## Fe₄GaSn₂Ge in I4mm, tetragonal
PBEsol results
D_calc: 9.559 g cm⁻³
nearest-neighbor distance averaged over all atoms: 2.538 Å
lattice constant a: 4.190 Å
unit cell dimension c: 23.88 Å
avg. distance from Ga to its 8 NNs: 2.580 Å
avg. distance from Sn to its 8 NNs: 2.610 Å